## gas-phase ion-pair formation e⁻ + InMe2(Me-amd) → InMe(Me-amd)⁺ + CH3⁻ + e⁻, Me-amd: N,N'-dimethylacetamidinato
ωB97M-V//ωB97X-D3(BJ) results
remark: not checked against measurements
E_th (thermochemical, 0 K): 8.15 eV

## non-crystalline In–Ga–Zn oxide with [In]:[Ga]:[Zn] = 2:2:1, O atom (bonded to 1 In, 1 Ga and 1 Zn; to 2 Ga and 1 Zn without the defect; 2.74 Å from the defect) at interstitial H (charge -1; as H on metal; nearest metals Ga at 1.6 Å, Ga at 2.4 Å, Zn at 2.5 Å, Zn at 3.0 Å and In at 3.5 Å)
DFT (r2SCAN) results
remark: not checked against measurements; a learned potential made the glass; usually not the lowest form at this charge; includes a lasting rearrangement of the glass; without the cell's charged background, about 0.2 eV higher per unit of positive charge; with the core hole its sign may differ
ΔE_B(O 1s, initial state) with respect to the pristine-film O average: -0.29 eV
defect-induced initial-state shift in the O 1s binding energy of the same atom: -0.69 eV

## bare Si(100) slab with p(2×2) dimer buckling, surface Si atom (bonded to 3 Si, and to Zr of the adsorbate; 0.2 Å below the adsorbate-free surface's top heavy atom; one of 2 alike) beside intact adsorbed ZrCl4, areal coverage of 0.85 per square nanometer
PBEsol ΔSCF on r2SCAN+rVV10 geometries results
remark: its lab check passed, but had no case like this; partly dissociated, with a bond stretched by over 18%; at best metastable, as a reacted form is lower
Si 2p3/2 core-level binding energy (CLBE, from the surface's pre-adsorption vacuum level, aligned to one measured peak): 103.71 eV
ΔBE(Si 2p3/2) vs. the substrate peak: -0.63 eV

## α-alumina, carbon dopant on an aluminum site, charge +1, atom: Al with 6 O at 1.79 to 2.26 Å, 3.1 Å from the defect
HSE06 ΔSCF on r2SCAN geometries results
remark: such values missed their lab check, which had only other elements
binding-energy shift of the Al 2p photoemission peak from its position in the defect-free material: 0.67 eV